DFT results

1. one P atom on free-standing monolayer h-BN with a four-atom hole (one N and its three neighbours) whose 6 rim atoms are replaced by O: transition-state theory on RPBE-D3(0) on r2SCAN+rVV10 geometries (remark: not checked against measurements; the atom probably desorbs more easily than it passes; assumes that the spin changes freely; rough, by a factor of ten or more; no tunnelling) log10 of the hopping rate in 1/s over the barrier through the sheet, from the landing position at 25 °C -25.6, log10 of the hopping rate in 1/s over the barrier through the sheet, from the landing position at 400 °C -5.3
2. one B atom on free-standing pristine monolayer 1H-WS2: transition-state theory on RPBE-D3(0) on r2SCAN+rVV10 geometries (remark: not checked against measurements; bonds of the sheet break open; only between two bound sites, not for getting free; rough, by a factor of ten or more; no tunnelling) log10 of the hopping rate in 1/s over the barrier through the sheet, from the landing position at 25 °C 3.7, log10 of the hopping rate in 1/s over the barrier through the sheet, from the landing position at 400 °C 8.9
3. one Ar atom on free-standing graphene with a four-atom hole (one C and its three neighbours): transition-state theory on RPBE-D3(0) on r2SCAN+rVV10 geometries (remark: not checked against measurements; assumes that the spin changes freely; rough, by a factor of ten or more; no tunnelling) log10 of the crossing frequency in s⁻¹ through a single pore from the gas at 1 bar, 25 °C -94.1, log10 of the crossing frequency in s⁻¹ through a single pore from the gas at 1 bar, 400 °C -38.6
4. one Si atom on free-standing monolayer 1H-WSe$_2$ with two Se vacancies, one in each face and as close as they can be: transition-state theory on HSE06-D3(BJ) on r2SCAN+rVV10 geometries (remark: not checked against measurements; bonds of the sheet break open; only between two bound sites, not for getting free; leaving the opening costs more; rough, by a factor of ten or more; no tunnelling) log10 of the hopping rate in 1/s over the barrier through the sheet, from the landing position at 25 °C -17.2, log10 of the hopping rate in 1/s over the barrier through the sheet, from the landing position at 400 °C -0.4
5. one H atom on free-standing monolayer h-BN with a single N vacancy, the relaxed defect's two sides differ, and one is called the upper: transition-state theory on HSE06-D3(BJ) on r2SCAN+rVV10 geometries (remark: not checked against measurements; only between two bound sites, not for getting free; leaving the opening costs more; rough, by a factor of ten or more; no tunnelling) log10 of the barrier-crossing rate through the sheet in s⁻¹, guest landed from above, 25 °C -18.4, log10 of the barrier-crossing rate through the sheet in s⁻¹, guest landed from above, 400 °C -0.8
6. one B atom on free-standing monolayer 1H-WSe$_2$ with two Se vacancies, one in each face and as close as they can be: transition-state theory on HSE06-D3(BJ) on r2SCAN+rVV10 geometries (remark: not checked against measurements; bonds of the sheet break open; only between two bound sites, not for getting free; leaving the opening costs more; rough, by a factor of ten or more; no tunnelling) log10 of the hopping rate in 1/s over the barrier through the sheet, from the landing position at 25 °C 4.6, log10 of the hopping rate in 1/s over the barrier through the sheet, from the landing position at 400 °C 9.3